First-principles data

According to PET-OMat-S (machine-learned potential), trigonal HfZr₂VN₄ (#156) has a bulk elastic modulus of 245 GPa. According to MACE-MPA-0 (machine-learned potential), SrNb2O6 (Pbam) has a bulk elastic modulus of 106 GPa. At the DFT-PBEsol level, orthorhombic TaPt (#63) shows a bulk elastic modulus of 258 GPa. At the Stillinger-Weber (force field) level, orthorhombic ordered Zn₀.₇₅Hg₀.₂₅S₀.₇₅Te₀.₂₅ (#25) shows a bulk elastic modulus of 81 GPa. According to DFT-PBEsol, tetragonal La₂Pd₂PSbO₂ (#99) has a bulk elastic modulus of 87 GPa. According to DFT-PBEsol, trigonal CaYNi₂As₂ (#164) has a bulk elastic modulus of 97 GPa. At the DFT-PBEsol level, Zr4B2SbS (P-6m2) shows a bulk elastic modulus of 140 GPa. At the DFT-PBEsol level, BaCuZnGa2 (I-4m2) shows a bulk elastic modulus of 59 GPa. At the PET-OMAD-S (machine-learned potential) level, rhombohedral In₂Ga₂P₃Bi (#160) shows a bulk elastic modulus of 58 GPa. According to MACE-MPA-0 (machine-learned potential), trigonal Mg₂Y₂LuIn (#164) has a bulk elastic modulus of 51 GPa. According to PET-OMat-S+D3(BJ) (machine-learned potential), Ga2IClBr4 (P1) has a bulk elastic modulus of 16 GPa. According to DFT-PBEsol, hexagonal BaLaGa₄ (#191) has a bulk elastic modulus of 55 GPa.